Calculated properties

weberite-type Nd<sub>3</sub>NbO<sub>7</sub> (Pnma), T/K = 300 / DFT (r2SCAN) / phonon thermal conductivity along the a axis 3.0 W m-1 K-1 / κ<sub>L</sub> along b 2.5 W m-1 K-1 / κ<sub>L</sub>,c 2.2 W m-1 K-1
CaFe2Sb2(PO4)6 (R-3) / r2SCAN+U / per-axis rms displacement of Ca atoms from equilibrium at 298 K 0.115 Å / per-axis rms displacement of Fe atoms from equilibrium at 298 K 0.071 Å / per-axis rms displacement of Sb atoms from equilibrium at 298 K 0.062 Å / per-axis rms displacement of P atoms from equilibrium at 298 K 0.066 Å / per-axis rms displacement of O atoms from equilibrium at 298 K 0.098 Å
chalcopyrite cadmium tin phosphide (I-42d) / HSE06 + spin-orbit coupling / σ/τ (undoped, 900 K) 0.0020 ×10¹⁸ per Ω m s
alpha-sodium disulfide (P-62m) / DFT (r2SCAN) / peak electromechanical coupling k² of the shear thickness mode 0.4 % / largest effective e<sub>31</sub> of a substrate-clamped film 0.08 C m⁻² / highest figure of merit for piezoelectric energy harvesting 0.13 GPa
rhombohedral AuOF (R-3) / DFT (r2SCAN) (remark: without LO-TO splitting) / ω<sub>max</sub>(Γ) 677 cm-1
AsP (R-3m) / r2SCAN+rVV10 / average on-site harmonic force constant for arsenic 143 N/m / average on-site harmonic force constant for phosphorus 146 N/m
trigonal YFeTeO<sub>6</sub> (P-31c) / r2SCAN+U (remark: without LO-TO splitting) / ω<sub>max</sub>(Γ) 730 cm-1
orthorhombic CaP<sub>6</sub>N<sub>12</sub>H<sub>4</sub> (Cmce) / DFT (r2SCAN) / frequency of the most intense IR-active phonon 1090 cm-1 / IR intensity of the most intense mode 4056 km/mol / total infrared absorption intensity 26937 km/mol / highest longitudinal-optic (LO) polar mode frequency 3418 cm-1